First-principles data

According to PBE, Ga₂AlNAs₂ (No. 156) (+0.75% isotropic strain within the (0001) plane) has a N(E) within ~0.2 eV of E_F of 0.102 states/eV per atom, a strain energy E_s of 0.802 meV atom⁻¹ and a mean in-plane stress σ_∥ (positive = tensile) of 1.098 GPa. At the PBEsol level, TiTaC2 (R-3m) shows a N(E) within ~0.2 eV of E_F of 0.294 states/eV per atom and an average v_F of 6.831 10⁵ m/s. According to revPBE, Al (Fm-3m) (-2% uniaxial strain along [111]) has a N(E) within ~0.2 eV of E_F of 0.382 states/eV per atom and an average v_F of 14.87 10⁵ m/s. At the PBE level, cubic LaFeO₃ (external pressure of 7.5 GPa) shows a N(E) within ~0.2 eV of E_F of 0.494 states/eV per atom and a spin polarization near the Fermi level of -64.85 %.